First-principles data

Q: What does PBE give for Hg substituting for In in CuPt-ordered InGaP2 in R3m (1 in 7)?
A: The calculated widest band gap in the vicinity of the Fermi level is 0.660 eV and the calculated energy gap between occupied and unoccupied states is 0.000 eV.
Measurements on undoped Ga0.5In0.5P (CuPt-ordered, R3m) find a band gap of 1.85 eV (298 K, ordered alloy, smallest gap observed).